Compound, Symmetry, System, Method, Result
WSSe, P-3m1, "ultrathin sheet, 4-layer-thick film", LDA, VBM depth below vacuum 5.40 eV
ScAlMgO4, R3m, -, r²SCAN, lattice parameter along the a axis 3.243 Å; unit-cell edge length c 24.82 Å; ρ 3.531 g/cm^3; avg. NN distance rNN 1.926 Å; average distance from Sc to its 6 nearest neighbors 2.136 Å